First-principles data

compound; space group; system; theory; remark; result
H-terminated Si₀.₅Ge₀.₅(100)-(2×1) (one H per dimer atom); -; "Ga atom (in Cl3Ga; bonded to 3 Cl, and to Ge of the surface) of reacted GaCl3 (inserted into a surface Ge-Si bond), surface concentration Γ = 0.82 nm⁻²"; PBEsol ΔSCF on r²SCAN+rVV10 geometries; "its lab check passed, but had no case like this; one random arrangement of the alloy; its calibration, in a metal, may not carry over; other products may be lower"; core-level Ga 2p3/2 binding energy (from the vacuum level of the adsorbate-free surface, calibrated to one measured line) 1122.22 eV
(NH₂ + H)/Si(100)-(2×1) (one pair per dimer, all NH₂ on one side of the row); -; "O atom (in O2Ru; bonded to Ru, and to 2 Si of the surface) of reacted RuO4 (split into ORu (on Si) and 3 × O (on Si)), surface concentration Γ = 0.85 nm⁻²"; r²SCAN ΔSCF on r²SCAN+rVV10 geometries; "its lab check passed, but had no case like this; other products may be lower"; core-level O 1s binding energy (from the vacuum level of the adsorbate-free surface, calibrated to one measured line) 535.70 eV
ordered Mg₀.₅Zn₀.₅O; Pmc2₁; nickel at the zinc position (NiZn), ordered phase of the alloy; HSE06; -; "distance from the Ni atom to its nearest neighbour, O (charge +1) 1.85 Å; displacement of the Ni atom from the lattice site (charge +1) 0.01 Å; distance from the Ni atom to its nearest neighbour, O (charge 0) 1.98 Å; displacement of the Ni atom from the lattice site (charge 0) 0.05 Å"
MoSi₂ (molybdenum disilicide); I4/mmm; phosphorus at an interstitial site (Pᵢ), in equilibrium with PH₃ and H₂ at 1 bar each, compound phases excluded; r²SCAN+rVV10 on rescaled r²SCAN geometries; not checked against measurements; "log10 of the solubility in P atoms per host atom (100 °C) -73.7; log10 of the solubility in P atoms per host atom (400 °C) -40.4; log10 of the solubility in P atoms per host atom (800 °C) -24.8"
amorphous Al2O3 with 7.2 F per nm²; -; ligand transfer F* + Ga(NMe2)3 → NMe2* + GaF(NMe2)2, which hands NMe2 to a top Al atom (originally bonded to 2 O and 2 F), 1.11 nm² cell; transition-state theory on r²SCAN+rVV10; "this method missed its lab check on barriers; a higher saddle may lie on the way; one patch of a glass that a learned potential made; the products lie above the transition state; the surface is metastable, as it has a lower form"; "log10 of the rate constant of crossing the barrier in s⁻¹ (from the adsorbed state, 150 °C) -1.8; log10 of the rate constant of crossing the barrier in s⁻¹ (from the adsorbed state, 250 °C) 0.7; log10 of the rate constant of crossing the barrier in s⁻¹ (from the adsorbed state, 350 °C) 2.4"
unsupported (001) nanosheet comprising 6 cationic layers of t-Hf₀.₅Zr₀.₅O₂ (P42/nmc); -; uncapped, strained +1.5% along both in-plane axes, Hf and Zr each occupying every other cation plane, face indexed on a 3.6 × 3.6 × 5.2 Å lattice; r²SCAN+rVV10; "not checked against measurements; it may have no barrier to the lower form; only metastable; the k-mesh can miss a band edge"; electron affinity (from the bulk band edge, mean of both faces) 3.42 eV
Ir (iridium); Fm3̄m; aluminum as a solute on the (111) face, unreconstructed stepped (332) slab, type-B close-packed step edge with a triangular microfacet, terraces 12.5 Å across, 8.1 Å of step per Al impurity, with Al on an outermost-layer Ir site at the centre of the terrace taken as zero; PBEsol; not checked against measurements; "site energy (in place of a step-edge Ir atom) -0.50 eV; site energy (in place of a top-layer Ir atom at the step's foot) 0.47 eV; site energy (attached to the step as an adatom, with the extra Ir atom at the bulk's energy) -0.06 eV; site energy (as an adatom on the terrace, with the extra Ir atom at the bulk's energy) 0.84 eV"
near-interfacial In DB backed by one O and two P in the HfO₂/InP(001) heterostructure (In-terminated substrate); -; 0.9 Å into the InP from interface 2, the lower cation-terminated (001) face of InP against HfO2, total charge 0, reaction: In-H → bare In + H in a nearby bond; RPBE; "one path at one site in one model; the bonds that change differ from those named; the products have a lower arrangement; not checked against measurements"; "reverse barrier 0.86 eV; reaction energy (final less initial state) 0.69 eV"
an extra In atom in amorphous Ru37Ta37N26; -; relaxed from the largest voids, mean over sites; PBEsol on r²SCAN geometries; "not checked against measurements; a learned potential made the glass"; solution energy (against bulk In) 1.50 eV
rock salt-type AlN:Be,Zr (25% Be, 25% Zr, relative to all cations); -; cell and ions relaxed to zero stress, single Al₂₄Be₁₂Zr₁₂N₄₈ SQS cell; r²SCAN+rVV10; not checked against measurements; lattice constant a 4.240 Å
O vacancy with 2 N in place of 2 O beside it near the interface of orthorhombic Hf0.5Zr0.5O2(100) on amorphous SiO2; -; depth into orthorhombic Hf₀.₅Zr₀.₅O₂ from interface 1: 0.7 Å; HSE06; "one site in one model; involves a charge at which two N have bonded as N2 or its anion; the defect moves or rebonds away from this site"; net spin moment (charge state +4) 0.00 μB
rhombohedral perovskite lanthanum aluminate; -; strontium–hydrogen complex (Sr_La–Hᵢ), ground-state configuration in each charge state; HSE06; "rough, as the host's stress is far from linear; the pair may not be bound; it may have changed its form; not checked against measurements"; "change in formation energy at -2% biaxial strain in the (001) plane (charge -2, Fermi level at the valence band top) 136 meV; change in formation energy at +2% biaxial strain in the (001) plane (charge -2, Fermi level at the valence band top) -486 meV; change in formation energy at +1% strain under uniaxial stress along [100] in the most favourable orientation (charge -2, Fermi level at the valence band top) -207 meV"
an extra Rh atom in amorphous silicon oxycarbide with 9% C and no H; -; charge +2, Fermi level at mid-gap, mean over cells' lowest sites; PBEsol on r²SCAN geometries; "not checked against measurements; the glass is a bond-switching model; this method may prefer other sites"; "solution energy (against bulk Rh) 5.99 eV; solution energy (against a free Rh atom) -0.69 eV"
aqueous cleavage of the Si-O bond of Si(NH2)2(OH)-OSiH3 (a cluster model of silicon oxynitride) by HO2⁻ (keeping its O-O bond); -; associative attack at 1 molar etchant, with 3 more water molecules included explicitly; B3LYP-D4/C-PCM; "this method missed its lab check; probably overstates the barrier, as another protonated group would leave first"; Gibbs energy rise at 25 °C (between the two points that set ωB97M-V's barrier) 60.4 kJ/mol
amorphous SiO2 with 4.1 OH per nm²; -; "band of the Si-O stretch of OH bonded to Si (mixed with the bend of OH bonded to Si; motion of the slab's own bonds; the higher in wavenumber of 2 such; one mode per cell) at the reacting site after the step O-H* + O-SiMe2(NMe2)* → (O)2SiMe2* + HNMe2 (earlier: SiMe2(NMe2)2 binds at O-H and loses NMe2 as HNMe2), 1.5 nm² cell"; rev-vdW-DF2; "one small patch, and a learned potential made the glass; the product may have lower forms"; mean length of the stretching bonds 1.613 Å
TaF₅ adsorbed on Al-terminated Al₃Ta(110) with 17.2 × 10¹⁴ atoms/cm² of predeposited Al; -; surface cell area 1.4 nm²; optB88-vdW//rev-vdW-DF2; the same calculation in rev-vdW-DF2 missed its lab check on clean surfaces; "adsorption energy (negative if bound) -1.01 eV; change in adsorption energy from the clean surface (positive if weaker) 1.34 eV"
AlN (aluminum nitride); -; arsenic at the aluminum position (AsAl), spin magnetic moments of 1 and 0 μB in charge states -1 and -2, respectively; HSE06; one charge is never the lowest (negative U); "transition level above valence band (-1/-2) 4.49 eV; transition level below conduction band (-1/-2) 1.11 eV"
amorphous Ta₂O₅ surface with OH at an areal density of 4.7 nm⁻²; -; "surface Ta atom (bonded to 6 O; 3.8 Å below the adsorbate-free surface's top heavy atom) beside intact adsorbed HfCl4, surface concentration Γ = 0.79 nm⁻²"; r²SCAN on r²SCAN+rVV10 geometries; "one small patch, and a learned potential made the glass; the surface is metastable, as it has a lower form"; "Bader charge of Ta (ground state) 2.93 e; Bader charge of Ta (with the core hole, counting its charge) 2.82 e"
O dangling bond (backed by one Si) with Cl in place of the O near the interface of SiO2 on Si(001) (model 2); -; at a depth of 3.8 Å in amorphous SiO₂ from interface 2; r2SCAN; "one site in one model; its depth differs with its charge; not checked against measurements"; passivation reaction energy (negative if exothermic) exchanging atoms with Cl2 molecules and O2 molecules (Fermi level at mid-gap of Si) -0.11 eV
wet-etch step in which aqueous OH⁻ cleaves Si(OH)₃-F at the Si-F bond; -; associative attack at 1 molar etchant, with 2 more water molecules included explicitly; ωB97M-V/SMD//B3LYP-D4; "this method missed its lab check; the change with temperature is unreliable"; "Gibbs energy barrier at 80 °C (largest rise from the reactants or any minimum reached first) 51.7 kJ/mol; log10 of the Eyring rate per bond in s⁻¹ (80 °C, 1 mol/L of etchant) 5.2"
amorphous InGaZnO_x (In/Ga/Zn molar ratio 1/1/4); -; "O atom (bonded to 1 Ga and 3 Zn; 3.27 Å from the defect) at interstitial H (charge -1; as H on metal; nearest metals Zn at 1.6 Å, Ga at 2.2 Å, Ga at 2.6 Å, Ga at 3.0 Å and Zn at 3.1 Å)"; HSE06 on r²SCAN geometries; "such values missed their lab check; a learned potential made the glass; usually not the lowest form at this charge; includes a lasting rearrangement of the glass"; quadrupole coupling C_Q of ¹⁷O 4.52 MHz
reaction in which HF, acting with HCl, splits the Si–O bond of Si(CH₃)₂(OH)–OSiH₃ (a cluster model of a low-dielectric-constant organosilicate) in water; -; 3 additional explicit water molecules, 1 M preassociated etchant, associative pathway; PBE0-D3(BJ)/SMD//B3LYP-D4; "this method missed its lab check; in ωB97M-V/SMD it lies below a neighboring minimum, so is no barrier from that side"; Gibbs energy of the third transition state relative to the separated reactants (Si-O breaks and H transfer, 25 °C) 59.3 kJ/mol
amorphous oxide of In and Zn in the atomic ratio 2:1; -; "H atom (neighbours In at 1.81 Å (which has 4 O), In at 2.16 Å (5 O); nearest O at 2.44 and 2.71 Å) at an O vacancy holding two H (charge 0; as two H on metals; the missing O was bonded to 4 In; nearest metals In at 2.1 Å, In at 2.3 Å, In at 2.4 Å, In at 2.8 Å and Zn at 3.7 Å)"; LAK on r²SCAN geometries; "such values missed their lab check, which had only other elements; a learned potential made the glass"; "quadrupole coupling C_Q of ²H 0.058 MHz; field-gradient asymmetry η 0.20"
bare GaN(10-10); -; ordered monolayer of the carboxylic acid C12H22O2 (R-COOH → RCOO* + H*, R = undec-10-enyl, H* on a surface anion), 4.06 molecules per nm², 2 per cell; rev-vdW-DF2; "this kind of calculation missed its lab check; such changes were mostly too negative"; change in work function on coating (the step in the vacuum level, with no band bending) -0.72 eV
near-interface Si dangling bond with three O back-bonds at SiO₂/Si-strained Si₀.₇₅Ge₀.₂₅(001); -; 3.6 Å into the amorphous SiO2 from interface 2, total charge 0, reaction: Si-H + NH3 → Si-NH2 + H2; r²SCAN+rVV10; "one path at one site in one model; the products have a lower arrangement; not checked against measurements"; energy of the final state relative to the neutral passivated site alone and NH3 in the gas -0.54 eV
bixbyite scandium oxide; -; palladium at an interstitial site (Pdᵢ), minimum-energy geometry along the jump path; PBEsol; "a rival form or path lies close; not checked against measurements"; relaxation volume (charge 0) 13.9 Å³
cubic yttrium oxide; Ia3̄; hydrogen–hydrogen complex (Hᵢ–Hᵢ), charge +1, spin 1/2, about C1 symmetry, nucleus: O with 4 Y at 2.24 to 2.32 Å and 1 H at 2.54 Å, 2.54 Å from the atom with the most spin; HSE06; this charge is never the stable one; "principal ¹⁷O hyperfine value (smallest in size) -3.71 MHz; principal ¹⁷O hyperfine value (middle in size) -3.80 MHz; principal ¹⁷O hyperfine value (largest in size) -31.0 MHz; core-polarization part of the isotropic ¹⁷O hyperfine coupling 7.57 MHz"
Ru (ruthenium); P6₃/mmc; pair of carbon and hydrogen interstitials, supercell: 96 sites, separation: 5.16 Å, shared host neighbors: none, Ru neighbors: 6 for C, 6 for H; r2SCAN; -; "change in the relaxation volume on pairing 0.0 Å³; largest displacement of a host atom 0.11 Å; Bader charge of C -0.84 e; shortest C-Ru distance 1.99 Å; Bader charge of H -0.20 e; shortest H-Ru distance 1.93 Å"
amorphous Si₃N₄ (F: 4.3 nm⁻², NH: 4.3 nm⁻²); -; "O atom (in O2; bonded to O, and to Si of the surface) of reacted O2 (split into O (on N) and O (on Si)), surface concentration Γ = 0.86 nm⁻²"; PBEsol ΔSCF on r²SCAN+rVV10 geometries; "its lab check passed, but had no case like this; one small patch, and a learned potential made the glass; the surface is metastable, as it has a lower form; other products may be lower; less sure, as electrons probably drifted into a level that the hole pulls down"; core-level O 1s binding energy (from the vacuum level of the adsorbate-free surface, calibrated to one measured line) 536.28 eV
initially bare W(110), then modified (added F: 7.1 per nm²); -; recoil ejection of WF2 from the surface, kick along the outward normal to the group WF2 as a whole with ligands that it shared with its neighbours, which has 10 W-W and 3 F-W bonds to the surface and whose W lies 1.55 Å below the highest atom, 0.85 nm² cell at 0 K, one trajectory after a recoil of 12.25 eV; r²SCAN molecular dynamics; -; "magnetic moment within the WF2's atomic spheres (at 16.32 fs) 0.00 μB; magnetic moment within the WF2's atomic spheres (at 33.66 fs) 0.00 μB; magnetic moment within the WF2's atomic spheres (at 54.76 fs) 1.70 μB; magnetic moment within the WF2's atomic spheres (at 79.75 fs) 2.34 μB; magnetic moment within the WF2's atomic spheres (at 108.87 fs) 2.90 μB; magnetic moment within the WF2's atomic spheres (at 141.99 fs) 3.33 μB"
amorphous-phase GaF₃; -; ligand transfer F* + Si(CH3)4 → CH3* + SiF(CH3)3, which hands CH3 to a top Ga atom (originally bonded to 5 F), 1.39 nm² surface cell; r²SCAN+rVV10; "not checked against measurements; one site of one small amorphous model; the product has a lower form"; "reaction energy (from the separated reactants to the separated products) 0.38 eV; desorption energy of the gaseous product 1.40 eV"
anatase (titanium dioxide); -; nitrogen at the oxygen position (NO), spin magnetic moments of 0 and 1 μB in charge states +5 and +4, respectively; HISS; "it has rearranged away from the named sites; one charge is never the lowest (negative U); an unsure charge correction; the host also self-traps holes; such barriers missed their lab check, and real ones can be far lower"; "classical capture barrier from the configuration-coordinate curves (hole capture at charge +4) 0.15 eV; Marcus capture barrier (hole capture at charge +4) 0.14 eV"